Simulation summary

With GGA-PBE, we obtain for Mg2SiGeO6 [R3] a heat of formation of -2.39 eV/atom.

With MACE-MPA-0 (machine-learned potential), we obtain for Cd₄HfSnO₈ [P2/m, monoclinic] (ε_biax = -0.5% in the (010) plane) a ΔE vs. the undeformed cell of 0.535 meV per atom and an average in-plane stress (tensile positive) of -1.295 GPa.

Calculations on SnPb4Si [P3m1] (at 3 GPa) with optB88-vdW yield a DOS within ~0.4 eV of EF of 0.239 states/eV per atom.

Calculations on a two-dimensional structure of SnZnSSe (in the unit cell of SnCdSSe) with LAK yield a calculated Eg of 0.97 eV.